According to SCAN, Co1 Pd2 Se4 (space group C2/m) has a density of states within about 0.4 eV of the Fermi level of 0.536 states/eV per atom.
According to DFT-r2SCAN, copper substituting for nickel (CuNi) in Ni4 Pd5 (space group Immm) (12.5% Cu) has a density of states within about 0.4 eV of the Fermi level of 0.868 states/eV per atom, a spin polarisation near the Fermi level of -64.21 %, a net spin moment of the cell of 9.145 μB and a largest spin moment on one atom of 1.037 μB.
At the TASK level, platinum substituting for cobalt (PtCo) (12-fold site) in Al5 Co2 (space group P6<sub>3</sub>/mmc) (1 in 8) shows a density of states within about 0.4 eV of the Fermi level of 0.234 states/eV per atom.
At the optPBE-vdW level, ZrTaSi2C4 (space group P1) shows a density of states within about 0.4 eV of the Fermi level of 0.251 states/eV per atom.
According to SCAN, a neutral yttrium vacancy defect (VY) in Mg1 Pd2 Y1 (space group P4/mmm) (32-atom cell) has a density of states within about 0.4 eV of the Fermi level of 0.409 states/eV per atom.
According to DFT-HSE06, Al7 Ge1 Ti4 (space group P-1) (close pair) has a density of states within about 0.4 eV of the Fermi level of 0.380 states/eV per atom.
At the SCAN level, hafnium substituting for zirconium (HfZr) (7-fold site) in Sb4 Zr5 (space group P6<sub>3</sub>/mcm) (10% Hf) shows a density of states within about 0.4 eV of the Fermi level of 0.566 states/eV per atom.
At the r²SCAN+SOC level, In substituting for Pd (next to 3 Ga and 6 La) in LaPdGa (space group P-62m) (11.1% In) shows a density of states within about 0.4 eV of the Fermi level of 0.578 states/eV per atom.